Simulation summary

Q: What does PBEsol give for BiSbO4 [P-4m2] (under an applied pressure of 15 GPa)?
A: The calculated band gap is 0.00 eV.

Q: What does SevenNet-l3i5 (machine-learned potential) give for Zn3Ru2 [P4132]?
A: The bulk modulus is 126 GPa.

Q: What does PBEsol give for CsInHf2O6 [P4/mmm]?
A: The calculated band gap is 0.17 eV.

Task: estimate the MACE-MPA-0+D3(BJ) (machine-learned potential) result for MoSSe [P-6m2] (+1% (0001) biaxial strain).
Answer: energy relative to the unstrained cell 3.241 meV/atom and mean in-plane stress, positive in tension 2.672 GPa